Computed values

crystal, system, method, deformation energy of the substrate [eV], "distortion energy of the adsorbate, E_dist,ads [eV]", interaction energy of adsorbate and substrate frozen in their adsorbed geometries [eV], nonlocal dispersion contribution to the adsorption energy [eV], adsorption-induced change in zero-point energy [eV], highest normal-mode wavenumber of the adsorbate in the harmonic approximation [cm-1]
SiH2I2 on unpassivated MgO(100), "undissociated, 0.71 molecules/nm²", r2SCAN+rVV10, 0.97, 2.50, -4.94, -0.39, 0.05, 2076